First-principles data

According to PBE (216 sites), the NV defect in diamond (charge state −1, back Si) has a ZFS parameter D of 2152 MHz, a rhombic zero-field splitting parameter E of 26.1 MHz, a ¹³C Fermi contact term at C1 of 130 MHz and a ¹³C anisotropic hyperfine parameter b (C1 site) of 23.9 MHz.
According to PBE (216 sites), the singly negative NV centre with back-site tin in zinc-blende SiC subjected to a lattice strain of (+2, +0.6, 0) percent has a ZFS parameter D of 839.4 MHz and a rhombic zero-field splitting parameter E of 59.0 MHz.